single interstitial Zn atom in a-CaMgSi2O6, net charge +1, Fermi energy at midgap, cell average over ground-state sites
functional: PBEsol on r2SCAN geometries
remark: not checked against measurements; a learned potential made the glass
solution energy (against bulk Zn): 1.57 eV
solution energy (against a free Zn atom): -0.02 eV

clean Si0.75Ge0.25(001)-(2×1), coherently strained to the Si lattice constant (−1.0%), reaction SiH4(g) → SiH3* + H* (dissociative adsorption) at the two atoms of one dimer (bare Ge and bare Ge), A = 2.36 nm² per surface cell
functional: transition-state theory on RPBE//r2SCAN+rVV10
remark: r2SCAN+rVV10 missed its lab check on barriers; one random arrangement of the alloy
log10 of the rate of crossing the barrier in s⁻¹ (from the gas at 1 Torr, per free site, 400 °C): -2.7
log10 of the rate of crossing the barrier in s⁻¹ (from the gas at 1 Torr, per free site, 600 °C): -1.3
log10 of the rate of crossing the barrier in s⁻¹ (from the gas at 1 Torr, per free site, 800 °C): -0.3
log10 of the rate of crossing the barrier in s⁻¹ (from the gas at 1 Torr, per free site, 1000 °C): 0.3